## cation-codoped polar orthorhombic HfO2 containing Mg (6.25% of cation sites) and Nb (12.5% of cation sites), unstressed, disorder represented by a single Hf26Nb4Mg2O64 quasirandom cell
DFT (LDA) results
remark: not checked against measurements
K_VRH: 221 GPa
G_VRH: 112 GPa

## elementary step H2O* → OH* + H* on CH2CHCH2-covered Ir(211) with 1.8 preadsorbed CH2CHCH2 per nm², lateral cell area: 1.09 nm²
harmonic transition-state theory on optB88-vdW//rev-vdW-DF2 results
remark: the same calculation in rev-vdW-DF2 missed its lab check on clean surfaces' barriers; any barrier to entering the layer is left out
log10 of the unblocked reaction probability per gas-surface encounter at 300 °C (no blocking by the layer): -1.3